Q: What does PET-OMat-S (machine-learned potential) give for GeSi2N4(010) surface in P2_1/m (5.9 Å thick film)?
A: The surface energy is 2.32 J/m².

Q: What does PBE+D3(BJ) give for CdMgSSe(11-20) surface in P3m1 (4.2 Å thick film)?
A: The surface energy is 0.55 J/m².

Task: estimate the PBEsol+D3(BJ) result for the (0001) surface of 4H-Cu in P63/mmc (6.2 Å film) (remark: doubtful: the k-mesh, or the interpolation on it, may be too coarse).
Answer: surface energy 2.67 J/m²
When Cu (Fm-3m) is measured, the mean surface energy is 1.65 J/m².

Q: What does PET-OMat-S+D3(BJ) (machine-learned potential) give for AlGaS3(001) surface in C2/m (20.6 Å thick film)?
A: The surface energy is 0.86 J/m².